First-principles data

The point defect Sc_In in bixbyite In2O3 (charge +1, spin 1/2, on the In site with 6 O at a mean 2.19 Å, about C1 symmetry) was studied in r2SCAN on HSE06 geometries, where its net spin on all the In atoms equals -0.03 electrons, its net spin on all the O atoms equals 1.04 electrons and its net spin on all the Sc atoms equals -0.01 electrons.